First-principles data

Q: What does rev-vdW-DF2//r²SCAN+rVV10 give for the etch step *NH2 + *NH → *N + NH3(g) (NH3 forming from NH2 and a neighbouring NH; once the site has reacted with 3 HCl) on bare GaN(10-10) (0.99 nm² cell) (remark: not checked against measurements; a better way to the gas may need less)?
A: The desorption energy of the gaseous product is 1.32 eV.

Task: estimate the r²SCAN+rVV10 result for the etch step *Hf + *OH + HBr(g) → *Hf-Br + H2O(g) (HBr turning OH into H2O; once the site has reacted with 1 HBr) on uncovered amorphous HfO2 surface (1.19 nm² surface cell) (remark: not checked against measurements; a better way to the gas may need less; one patch of a glass that a learned potential made).
Answer: desorption energy of the gaseous product 0.87 eV

Q: What does RPBE//r²SCAN+rVV10 give for the etch step (*Si)SiH3 + *Si-H → *Si-*Si + SiH4(g), where the two that stay were already bonded before the step (SiH4 leaving, with a neighbour's H; once the site has reacted with 2 H2) on Si(100) 2×1 with both atoms of every dimer bearing one H (1.18 nm² surface cell) (remark: r2SCAN+rVV10 missed its lab check on desorption; a better way to the gas may need less)?
A: The desorption energy of the gaseous product is -0.36 eV.

Q: What does r²SCAN+rVV10 give for the etch step (*Ge)(*Si)SiCl2 → the surface without it + SiCl2(g) (SiCl2 leaving; once the site has reacted with 1 HCl) on Si0.5Ge0.5(100)-(2×1), with one Cl on each dimer atom (1.22 nm² cell) (remark: this method missed its lab check on desorption; includes the strain of a crowded layer; one random arrangement of the alloy; the product is barely a minimum)?
A: The desorption energy of the gaseous product is 0.74 eV.

Q: What does HSE06-D3(BJ)//r²SCAN+rVV10 with a CCSD(T) cluster correction give for the etch step (*N)3Si(NH2) + HF(g) + HF(g) → (*N)2SiF(NH2) + *NH + HF(g) (HF breaking the Si-N back bond, with a second HF as the proton's relay) on NH2/NH-terminated β-Si3N4(10-10) (4.5 NH2/nm², 4.5 NH/nm²) (1.32 nm² surface cell) (remark: not checked against measurements; a better way to the gas may need less)?
A: The desorption energy of the gaseous product is 0.87 eV.

Task: estimate the HSE06-D3(BJ)//r²SCAN+rVV10 with a ωB97M-V cluster correction result for the etch step (*O)2SiF2 + HF(g) + HF(g) → (*O)SiF3 + *OH + HF(g) (HF breaking the Si-O back bond, with a second HF as the proton's relay; once the site has reacted with 1 HF) on α-cristobalite SiO2(101) with 4.9 F per nm² (1.63 nm² cell) (remark: not checked against measurements; a better way to the gas may need less).
Answer: desorption energy of the gaseous product 0.23 eV

Q: What does RPBE//r²SCAN+rVV10 give for the reaction H* + H* → H2(g) (recombinative desorption) at neighbouring atoms of two dimers in one row (Ge-H and Ge-H) on otherwise clean Ge(001)-2×1, strained by −3.0% in its plane (2.41 nm² cell) (remark: not checked against measurements; a state with two lone dangling bonds may have a lower, spin-polarized form; includes a rearrangement after desorption)?
A: The desorption energy of the gaseous product is -0.24 eV.

Q: What does RPBE//r²SCAN+rVV10 give for the etch step *AlF + *N + HF(g) + H2O(g) → *AlF-F + *N-H + H2O(g) (HF splitting its H-F bond over AlF and N, with H2O as the proton's relay) on AlN(10-10) with all outermost Al and N atoms singly capped by F and H respectively (0.93 nm² surface cell) (remark: not checked against measurements; a better way to the gas may need less)?
A: The desorption energy of the gaseous product is 0.13 eV.

Task: estimate the r²SCAN+rVV10 result for the etch step (*C)3Si(OH) + HF(g) + H2O(g) → (*C)2SiF(OH) + *CH + H2O(g) (HF breaking the Si-C back bond, with H2O as the proton's relay) on OH-covered 4H-SiC(0001) (one OH on each outermost Si) (0.98 nm² surface cell) (remark: not checked against measurements; a better way to the gas may need less; on the hexagonally stacked one of this polytype's two terraces).
Answer: desorption energy of the gaseous product 0.47 eV

Q: What does rev-vdW-DF2//r²SCAN+rVV10 give for the etch step *OH + *OH → *O + H2O(g) (H2O forming from OH and a neighbouring OH; once the site has reacted with 2 HF) on clean (0001)-oriented α-Al2O3 slab (1.37 nm² surface cell) (remark: not checked against measurements; a better way to the gas may need less)?
A: The desorption energy of the gaseous product is 1.19 eV.

Q: What does RPBE//r²SCAN+rVV10 give for the reaction H* + H* → H2(g) (recombinative desorption) at neighbouring atoms of two dimers in one row (Si-H and Si-H) on otherwise clean Si(001)-2×1 with one As atom occupying the closest equivalent top site that is not bonded to the site (2.36 nm² surface cell) (remark: not checked against measurements; a bare dimer is flat rather than buckled in some state; includes a rearrangement after desorption)?
A: The desorption energy of the gaseous product is -0.46 eV.